crystal	system	method	remark	vibrational frequency ν_min of Br (lowest of 3 modes, fixed host) [cm^-1]	rigid-host ν_vib(Br) for the middle of the three modes [cm^-1]	wavenumber of the highest of three localised bromine modes in a rigid host [cm^-1]
excess bromine atom in a-TaN	in one cell, at the most stable site, with nearby atoms Ta 2.55, N 2.81, N 2.84, N 2.86, Ta 2.86, Ta 2.92, Ta 3.00, Ta 3.06, Ta 3.14 Å away	r2SCAN	a learned potential made the glass	121	151	221